| Formula | Symmetry | Method | States at the Fermi level [per eV per atom] |
|---|---|---|---|
| BaIr2Ga2B | P4/mmm | r²SCAN | 0.41 |
| ScAg2Au8 | C2/m | r²SCAN | 0.28 |
| ordered Ag2Ga2.5Al0.5 | P2/m, #10 | r²SCAN | 0.29 |
| titanium iron germanide Ti6FeGe2 | P-62m, #189 | r²SCAN | 0.77 |
| YNiIrGe2 | P4/nmm | r²SCAN | 0.34 |
| cesium mercury tin chloride Cs2Hg2SnCl4 | I4/mmm, #139 | r2SCAN+rVV10 | 0.054 |
| Y2Rh2Al intermetallic | C2/c, #15 | r²SCAN | 0.50 |
| Zn2Ir2RhMgY3 | Amm2, #38 | r²SCAN | 0.48 |
| FeCo3Al4 intermetallic | P4/mmm, #123 | r²SCAN | 0.22 |
| TiPdCuZn | F-43m | r²SCAN | 0.78 |
| MnRh2Zn intermetallic | P4/mmm, #123 | r²SCAN | 0.57 |
| Zr5Si2Te | I4/mcm, #140 | r²SCAN | 0.65 |